First-principles data

Q: What does rev-vdW-DF2 on r²SCAN+rVV10 geometries give for the reaction Ti-O + H2 → Ti-H + H-O of one molecule with one Ti-O bond in amorphous SrTiO3 network (mean value for 3 representative bonds) (remark: barely checked against measurements; a learned potential made the glass; probably about 0.2 eV too low, to judge by coupled cluster on molecules; the search is unsure in glasses with a metal; reducing the cations instead may be far more favourable; at some sites the attacked bond doesn't fully break)?
A: The energy of the transition state with respect to the separated reactants (free molecule and glass) is 1.79 eV.